Calculated properties

CdTiN₂ (cadmium titanium nitride) (space group R-3m, No. 166) by r²SCAN+SOC → formation energy per atom -0.7 eV per atom
CaLaZnNbO₆ (space group P1, No. 1) by SevenNet-0 (machine-learned potential) → cell volume per atom 13 Å³ per atom